Computed values

Crystal	Space group	System	Functional	Remark	Result	measured
(110) ZrTi₂N₃ surface	#139	8.7 Å thick layer	DFT-LDA	-	near-Fermi-level density of states (DOS, window half-width ≈ 0.2 eV) 0.493 states/eV per atom	-
(11-20) HfVN₂ surface	#187	7.3 Å thick layer	DFT (PBE)	-	near-Fermi-level density of states (DOS, window half-width ≈ 0.2 eV) 0.636 states/eV per atom	-
HgSnSe₃	#156	2D sheet, 2 ML	PBEsol+D3	-	near-Fermi-level density of states (DOS, window half-width ≈ 0.2 eV) 0.434 states/eV per atom	-
rock-salt YBi	Fm-3m	(001) surface, 15.8 Å film	DFT (PBEsol)	-	near-Fermi-level density of states (DOS, window half-width ≈ 0.2 eV) 0.146 states/eV per atom	-
bct Sn	I4/mmm	(110) surface, 10.3 Å film	DFT (PBE)	doubtful	near-Fermi-level density of states (DOS, window half-width ≈ 0.2 eV) 0.520 states/eV per atom	-
NbS₂ (niobium disulfide)	#186	2D sheet, 4 ML	r2SCAN meta-GGA	-	near-Fermi-level density of states (DOS, window half-width ≈ 0.2 eV) 0.549 states/eV per atom	-
W₂Ag	#164	-	DFT-LDA	-	near-Fermi-level density of states (DOS, window half-width ≈ 0.2 eV) 0.790 states/eV per atom; average vF 4.212 10⁵ m/s	-
TiTaNbC3	I4mm	-	DFT (PBEsol)	-	near-Fermi-level density of states (DOS, window half-width ≈ 0.2 eV) 0.332 states/eV per atom	-
CrGeTe2	Pnnm	-	DFT (PBE)	-	near-Fermi-level density of states (DOS, window half-width ≈ 0.2 eV) 0.261 states/eV per atom; spin polarization near EF 97.91 %; highest spin moment of any atom 3.447 μB	-
1T-tantalum disulfide	-	2D sheet, 2 ML	DFT-LDA	-	near-Fermi-level density of states (DOS, window half-width ≈ 0.2 eV) 0.498 states/eV per atom	-
(100) epsilon-tricopper antimonide surface	-	4.3 Å thick layer	r2SCAN meta-GGA	-	near-Fermi-level density of states (DOS, window half-width ≈ 0.2 eV) 0.237 states/eV per atom	-
MoN (molybdenum mononitride)	-	(11-20)-oriented slab, ~9 Å thick	r2SCAN meta-GGA	-	near-Fermi-level density of states (DOS, window half-width ≈ 0.2 eV) 0.558 states/eV per atom	-
(111) bcc tungsten surface	-	22.8 Å thick layer	rVV10	-	near-Fermi-level density of states (DOS, window half-width ≈ 0.2 eV) 0.433 states/eV per atom	-
Fe₃Ni₂	#12	-	DFT (PBE)	-	near-Fermi-level density of states (DOS, window half-width ≈ 0.2 eV) 1.018 states/eV per atom; spin polarization near EF -66.74 %; highest spin moment of any atom 2.647 μB	Fe0.6Ni0.4 (alloy, Fm-3m): ordered moment 2.44 μB (polycrystal, for Fe, 298 K, disordered, neutron scattering)
PdPtSTe	#160	2D sheet, 2 ML	DFT-LDA	-	near-Fermi-level density of states (DOS, window half-width ≈ 0.2 eV) 0.544 states/eV per atom	-
(010) Sc₂Pt₃Si₂ surface	#55	13.1 Å thick layer	DFT (PBE)	-	near-Fermi-level density of states (DOS, window half-width ≈ 0.2 eV) 0.397 states/eV per atom	-
MoB4	Immm	(110) surface, 5.1 Å film	DFT (PBE)	-	near-Fermi-level density of states (DOS, window half-width ≈ 0.2 eV) 0.401 states/eV per atom	-
C40 tantalum disilicide	#180	-	DFT-LDA	-	near-Fermi-level density of states (DOS, window half-width ≈ 0.2 eV) 0.365 states/eV per atom	-
HfTiSi4	Amm2	(010) surface, 7.2 Å film	DFT (PBEsol)	-	near-Fermi-level density of states (DOS, window half-width ≈ 0.2 eV) 0.660 states/eV per atom	-
(100) WMoN₂ surface	#44	7.2 Å thick layer	DFT (PBEsol)	-	near-Fermi-level density of states (DOS, window half-width ≈ 0.2 eV) 0.644 states/eV per atom	-
Zr₃CN	#148	-	DFT (PBE)	-	near-Fermi-level density of states (DOS, window half-width ≈ 0.2 eV) 0.722 states/eV per atom	-
(001) W₂Mo surface	#69	20.2 Å thick layer	DFT (PBE)	-	near-Fermi-level density of states (DOS, window half-width ≈ 0.2 eV) 0.621 states/eV per atom	-
Fe5PtNi4	Pmmm	(110) surface, 4.2 Å film	DFT (PBE)	-	near-Fermi-level density of states (DOS, window half-width ≈ 0.2 eV) 1.065 states/eV per atom; spin polarization near EF -68.62 %; highest spin moment of any atom 2.877 μB	-
(11-20) TiMoN₂ surface	#187	8.5 Å thick layer	DFT (PBEsol)	-	near-Fermi-level density of states (DOS, window half-width ≈ 0.2 eV) 0.523 states/eV per atom	-
Ru₅Rh₂	#12	-	DFT (PBEsol)	-	near-Fermi-level density of states (DOS, window half-width ≈ 0.2 eV) 1.038 states/eV per atom	-
Pt (platinum)	-	(111)-oriented slab, ~14 Å thick	WC	-	near-Fermi-level density of states (DOS, window half-width ≈ 0.2 eV) 1.869 states/eV per atom	-
bcc iron	-	-	DFT (PBE)	-	near-Fermi-level density of states (DOS, window half-width ≈ 0.2 eV) 0.962 states/eV per atom; average vF 3.936 10⁵ m/s; spin polarization near EF 47.38 %; highest spin moment of any atom 2.232 μB	ordered moment 2.2 μB (for Fe, polarized neutron diffraction)
(110) B2 ScCd surface	-	7.4 Å thick layer	WC	-	near-Fermi-level density of states (DOS, window half-width ≈ 0.2 eV) 1.265 states/eV per atom	-
(110) CoNiAl₂ surface	#123	4.1 Å thick layer	DFT (PBE)	-	near-Fermi-level density of states (DOS, window half-width ≈ 0.2 eV) 0.808 states/eV per atom; highest spin moment of any atom 0.000 μB	-
NaTl-type LiCd	Fd-3m	(111) surface, 15.3 Å film	LDA (VWN)	-	near-Fermi-level density of states (DOS, window half-width ≈ 0.2 eV) 0.468 states/eV per atom	-
(001) Cr₃S₄ surface	#12	5.2 Å thick layer	DFT (PBEsol)	not the ground state	near-Fermi-level density of states (DOS, window half-width ≈ 0.2 eV) 0.702 states/eV per atom; spin polarization near EF 14.74 %; highest spin moment of any atom 1.286 μB	-
(110) TiNbGe₄ surface	#22	8.6 Å thick layer	r2SCAN meta-GGA	-	near-Fermi-level density of states (DOS, window half-width ≈ 0.2 eV) 0.646 states/eV per atom	-